crystal  symmetry  case  method  result
Sc$_4$NiCu$_3$  P4/mmm  neutral vacancy on the nickel sublattice ($\mathrm{V_{Ni}}$), periodic cell with 32 atoms  HISS  density of electronic states g(E) within roughly 0.4 eV on either side of the Fermi level 0.528 states/eV per atom
ScHfAg$_4$  P4/mmm  -  DFT-PBEsol  E$_{form}$ -0.21 eV/atom
perovskite gadolinium indate  -  neutral antisite indium on the gadolinium sublattice ($\mathrm{In_{Gd}}$), periodic cell with 40 atoms  LC-ωPBE  calculated max. energy gap near E$_F$ 8.986 eV; calculated HOMO-LUMO gap 8.986 eV; M$_{tot}$ per cell 49 μ_B; highest spin moment of any atom 6.909 μ_B
Mg$_2$Pd$_3$Pb  C2/m  -  DFT (r2SCAN)  bulk modulus 106 GPa
TiVWMn  F-43m  (110) surface, 10.6 Å film  DFT (r2SCAN)  calculated electronic band gap 0.00 eV
SrTiN$_2$  P4/nmm  -  r2SCAN+SOC  average volume per atom 14.5 Å^3/atom
Rb$_2$VF$_2$Cl$_4$  C2/m  (110) surface, film thickness 5.6 Å  hybrid DFT (HSE06)  E$_{vac}$ − E$_{VBM}$ 7.59 eV
NbFeS$_5$  P2$_1$/m  nanosheet, layer count 2  hybrid DFT (HSE06)  calculated electronic band gap 0.00 eV